Simulation summary

1. SrCa2AuN [P4/mmm, tetragonal]: r2SCAN meta-GGA reflectivity (450 nm) 28 %, reflectivity (550 nm) 14 %, reflectivity (633 nm) 21 %, reflectivity (650 nm) 22 %
2. Sc6AsSe5 [C2/m, monoclinic]: r2SCAN meta-GGA reflectivity (450 nm) 16 %, reflectivity (550 nm) 14 %, reflectivity (633 nm) 39 %, reflectivity (650 nm) 44 %